Within vdW-DF-cx, LaCoZn$_{6}$ intermetallic (P4/mmm) (remark: not the ground state) is found to have a calculated band-gap energy of 0.0 eV. SnCd$_{4}$Se$_{2}$Te$_{3}$ (R3m) was studied in HSE, where its calculated band-gap energy equals 0.0 eV. N-Nb2O5 (C2/m) was studied in mTASK, where its calculated band-gap energy equals 3.0 eV. As measured, Nb2O5 (orthorhombic, Pbam) has a band gap of 3.5 eV. Within HSE, PtNiCo$_{2}$W$_{2}$Ti$_{2}$ (Cmmm) (+1% (001) biaxial strain) is found to have a calculated band-gap energy of 0.0 eV.